formula, system, functional, remark, result
substitutional Fe on the Ga or In site at the In₀.₅Ga₀.₅P/GaAs(001) heterointerface, 1.56 x 10^14 cm^-2, HSE06 hybrid DFT, -, E(dopant in In₀.₅Ga₀.₅P) − E(dopant in GaAs) -0.16 eV
Se in place of Si at the interface of ScSi(010) on Si(001), 1.69×10¹⁴ per cm², HSE06 hybrid DFT, a lone dopant may differ; an idealized interface; the same calculation in r2SCAN failed its lab check, partition energy in ScSi relative to Si -2.20 eV